Nb, (1 1 0) facet, 14.0-Å-thick slab by DFT (PBE) → average DOS within approximately ±0.2 eV of the Fermi level 1.432 states/eV per atom
orthorhombic NiGe (space group Pnma), (100) surface, 7.9 Å film by DFT (PBEsol) → average DOS within approximately ±0.2 eV of the Fermi level 0.559 states/eV per atom
W3Ge2Si4 (space group #12), (1 0 0) facet, 12.0-Å-thick slab by DFT (PBE) → average DOS within approximately ±0.2 eV of the Fermi level 0.661 states/eV per atom
TiMoN2 (space group P-6m2), (11-20) surface, 5.7 Å film by DFT-LDA → average DOS within approximately ±0.2 eV of the Fermi level 0.893 states/eV per atom
CoSnCl6 (space group #146) by DFT-LDA → average DOS within approximately ±0.2 eV of the Fermi level 0.803 states/eV per atom, near-EF spin polarization -99.80 %, largest local magnetic moment (spin contribution) 2.438 μB
WSi3C4 (space group #156), (11-20) facet, 7.8-Å-thick slab by WC → average DOS within approximately ±0.2 eV of the Fermi level 0.269 states/eV per atom
WMoSi4 (space group #65), (1 0 0) facet, 6.7-Å-thick slab by DFT-LDA → average DOS within approximately ±0.2 eV of the Fermi level 0.620 states/eV per atom
Pt2CuZn (space group #225) by DFT (PBEsol) → average DOS within approximately ±0.2 eV of the Fermi level 0.172 states/eV per atom, mean carrier speed at the Fermi energy 9.790 10⁵ m/s
Mg2AgSn2 (space group #141), (0 0 1) facet, 10.5-Å-thick slab by DFT (PBEsol) → average DOS within approximately ±0.2 eV of the Fermi level 0.397 states/eV per atom
Co2ZrSi2 (space group I4/mmm), (100) surface, 7.4 Å film by DFT (PBEsol) → average DOS within approximately ±0.2 eV of the Fermi level 1.024 states/eV per atom
LaTe, (001) thin film, film thickness ~10 Å by WC → average DOS within approximately ±0.2 eV of the Fermi level 0.534 states/eV per atom
NiCuAl (space group #44), (0 1 0) facet, 6.6-Å-thick slab by AM05 → average DOS within approximately ±0.2 eV of the Fermi level 0.538 states/eV per atom